DFT results

formula; case; functional; remark; site-to-site variation (1σ) in the Ga 2p core-level shift across the 8 sites where the atom in question is Ga [eV]
amorphous InGaZnO4 of low density (5.53 g/cm³); nearest metal to an H on metal at interstitial H (charge -1); HSE06 ΔSCF on r2SCAN geometries; "not checked against measurements; a learned potential made the glass; most sites include a lasting rearrangement of the glass; most sites probably have a lower form"; 0.21